Sc5Au4In [P4/mmm], neutral Sc-on-Au antisite (site 1 of 2), 40-atom cell | vdW-DF3-opt1 | density of electronic states g(E) within roughly 0.4 eV on either side of the Fermi level 0.949 states/eV per atom
La₃Ir₂ [R3̄] | TM | density of electronic states g(E) within roughly 0.4 eV on either side of the Fermi level 0.799 states/eV per atom